First-principles data

Task: estimate the r2SCAN meta-GGA result for a (1 1 0)-oriented surface of YWN₃ in C2/c.
Answer: surface energy 1.10 J/m2

Task: estimate the r2SCAN meta-GGA result for the (21-31) surface of La6WO12 in R-3.
Answer: surface energy 0.71 J/m2

Q: What does r2SCAN meta-GGA give for the (001) surface of Sc6GeS3 in P21/m?
A: The surface energy is 1.13 J/m2.

Q: What does r2SCAN+rVV10 give for a (0001)-oriented surface of ScInSe₂ in R-3m?
A: The surface energy is 0.24 J/m2.

Task: estimate the r2SCAN meta-GGA result for a (3 1 1)-oriented surface of ScW₂ in Fd-3m.
Answer: surface energy 2.50 J/m2

Task: estimate the r2SCAN meta-GGA result for a (1 0 0)-oriented surface of inverse perovskite Ca₃TlN.
Answer: surface energy 0.67 J/m2

Task: estimate the r2SCAN meta-GGA result for a (1 0 0)-oriented surface of Zr₆AuIn in Pm-3.
Answer: surface energy 1.77 J/m2

Q: What does r2SCAN meta-GGA give for the (021) surface of SrV2O5 in Pmmn?
A: The surface energy is 0.85 J/m2.